Crystal & Symmetry & Case & Functional & Mean outward shift of the defect site's first shell of neighbours [Å] & Largest shift of a host atom [Å] \\
\hline
Cu4 In2 Sc1 Ti1 & P4/mmm, tetragonal & neutral In-site vacancy (VIn) (site 1 of 2), 32-atom simulation cell & r2SCAN meta-GGA & -0.297 & 0.298 \\
RhCu5 & R32 & neutral Rh vacancy, 24-atom cell & r2SCAN meta-GGA & -0.041 & 0.052 \\
Ti5ZnAl4 & P4/mmm & neutral Ti vacancy (site 1 of 3), 40-atom cell & r2SCAN meta-GGA & -0.027 & 0.099 \\
ordered In0.5Al0.5P0.5Sb0.5 & Pmc21, orthorhombic & neutral In-site vacancy (VIn), 32-atom simulation cell & r2SCAN meta-GGA & -0.287 & 0.545 \\